| Crystal | Space group | Case | Theory | Remark | Result |
|---|---|---|---|---|---|
| Sn4SbAs2 | I-42m | - | HSE06 | - | DOS within ~0.2 eV of E_F 0.287 states/eV per atom |
| L12 Rh3Ti | - | substitutional Pt on the Ti site, 1 of 8 replaced | PBEsol | - | substitution energy 2.66 eV |
| Hg2NaRbBr6 | R-3 | (11-20) surface plane, 10.7 Å thin film | PBEsol+D3 | doubtful: the cells may differ in a second way, such as a distortion that only some of them made, so their differences needn't come from the stated change | theoretical lowest direct band-gap energy E_dir 2.620 eV |
| LaFI2 | P63/mmc | free-standing 2D crystal, 1L | TPSS | doubtful: it includes the strain energy of another functional's geometry | ΔE_f -2.55 eV/atom |
| Zn4Cu2Mg | R-3m | (0001) surface plane, 6.2 Å thin film | PBEsol | doubtful | DOS within ~0.2 eV of E_F 0.378 states/eV per atom |
| Mo8W2Ta | C2/m | - | PET-MAD-S 1.6 (machine-learned potential) | - | volume per atom 16.0 Å^3/atom |
| Sb6S4Te5 | Cm | sheet, 1 layer | LDA | doubtful: it includes the strain energy of another functional's geometry | ΔE_f -0.12 eV/atom |
| hexagonal ZnS | - | substitutional Ru on the Zn site, 1 of 18 replaced | r²SCAN | - | unit-cell edge length a 3.800 Å; c lattice constant 6.274 Å; ΔV_atom/V_atom 0.131 % |